First-principles data

PBEsol on HSE06 geometries gives the Cu_{i}-Al_{Hf} complex in monoclinic HfO2 (charge -1, spin 1/2, about C1 symmetry, nucleus: Al with 5 O at 1.84 to 2.00 Å and 1 Cu at 2.53 Å, part of the defect, 2.53 Å from the atom with the most spin) (remark: this charge is never the stable one) an e²qQ/h of ²⁷Al of 6.36 MHz and a net spin within the atom's Voronoi cell of 0.000 electrons.
DD-PBE0 on HSE06 geometries predicts that Zn on Al's site next to a vacancy of N in wurtzite AlN (P63mc) (charge +1, spin 1/2, about Cs symmetry, nucleus: Al with 3 N at 1.82 to 1.83 Å, 3.53 Å from the atom with the most spin) has an e²qQ/h of ²⁷Al of 28.3 MHz and a net spin within the atom's Voronoi cell of 0.113 electrons.
HSE06 gives Cd_{Al} in α-Al2O3 (R-3c) (charge +1, spin 1, about C3 symmetry, nucleus: Al with 6 O at 1.85 to 1.98 Å, 1.88 Å from the atom with the most spin, mean of 3 alike) an e²qQ/h of ²⁷Al of 1.77 MHz, an asymmetry of the EFG tensor of 0.87, a net spin within the atom's Voronoi cell of -0.001 electrons, a s contribution to the site's PAW-sphere spin magnetisation of -0.001 electrons and a net p-electron spin within the atom's projector augmented-wave sphere of -0.001 electrons.
r2SCAN on HSE06 geometries predicts that Al_{Si} in zircon (ZrSiO4) (charge +1, spin 1, about C2 symmetry, nucleus: Al with 4 O at 1.68 to 1.79 Å, part of the defect, 1.79 Å from the atom with the most spin) (remark: a lower, rearranged state exists) has an e²qQ/h of ²⁷Al of -17.5 MHz and a net spin within the atom's Voronoi cell of -0.010 electrons.
DD-PBE0 on HSE06 geometries predicts that the Mg_{C}-Al_{C} complex in diamond (C) (charge +1, spin 1, about C3v symmetry, nucleus: Al with 9 C at 1.78 to 2.11 Å and 1 Mg at 2.12 Å, part of the defect, 3.63 Å from the atom with the most spin) has an e²qQ/h of ²⁷Al of 11.0 MHz and a net spin within the atom's Voronoi cell of 0.002 electrons.
DD-PBE0 on HSE06 geometries predicts that Al on Zr's site next to N on O's site in HfZrO4 (Pc) (polar orthorhombic phase, Hf and Zr in alternate (001) planes, charge -1, spin 1/2, on the O site with 1 Hf and 2 Zr at a mean 2.11 Å, about C1 symmetry, nucleus: Al with 5 O at 1.92 to 2.06 Å and 1 N at 1.97 Å, part of the defect, 1.97 Å from the atom with the most spin) has an e²qQ/h of ²⁷Al of -6.35 MHz and a net spin within the atom's Voronoi cell of -0.003 electrons.
PBEsol on HSE06 geometries predicts that the Li_{Zn}-Al_{Zn} complex in ZnGaInO4 (P2/m) (Ga and Zn ordered in rows, charge +1, spin 1/2, about C1 symmetry, nucleus: Al with 5 O at 1.80 to 2.09 Å, part of the defect, 4.14 Å from the atom with the most spin) has an e²qQ/h of ²⁷Al of 3.97 MHz and a net spin within the atom's Voronoi cell of 0.000 electrons.
r2SCAN on HSE06 geometries gives Al on Ge's site in alpha-quartz GeO2 (P3121) (charge 0, spin 1/2, about C1 symmetry, nucleus: Al with 4 O at 1.70 to 1.87 Å, part of the defect, 1.87 Å from the atom with the most spin) (remark: HSE06, which gave the structure, may spread the hole too far) an e²qQ/h of ²⁷Al of 14.0 MHz and a net spin within the atom's Voronoi cell of -0.013 electrons.